Computed values

r2SCAN+U gives Ge1 Ni1 O6 Sc2 (R3, #146) an electron density of states mass of 17 m_e, an effective density of conduction states at 300 K of 1.7e+21 per cm³, a distance to the next conduction band of its spin of 0.08 eV, a hole mass of 7.8 m_e, a hole density of states mass of 18 m_e and an effective density of valence states at 300 K of 1.9e+21 per cm³.
r2SCAN+rVV10 predicts that C8H12O2 (P21, #4) has an electron density of states mass of 12 m_e, an effective density of conduction states at 300 K of 9.9e+20 per cm³, a distance to the next conduction band of 0.00 eV, a hole mass of 5.2 m_e, a hole density of states mass of 16 m_e and an effective density of valence states at 300 K of 1.7e+21 per cm³.
r2SCAN+rVV10 predicts that Cl6 Cs1 H1 Os1 (P-1, #2) has an electron density of states mass of 7.5 m_e, an effective density of conduction states at 300 K of 5.2e+20 per cm³, a distance to the next conduction band of its spin of 0.12 eV, a hole mass of 12 m_e, a hole density of states mass of 10 m_e and an effective density of valence states at 300 K of 8.3e+20 per cm³.
r2SCAN+U predicts that Cs1 F6 Hg1 Ni1 (Imma, #74) has an electron density of states mass of 4.7 m_e, an effective density of conduction states at 300 K of 2.6e+20 per cm³, a distance to the next conduction band of its spin of 0.21 eV, a hole mass of 3.4 m_e, a hole density of states mass of 6.6 m_e and an effective density of valence states at 300 K of 4.3e+20 per cm³.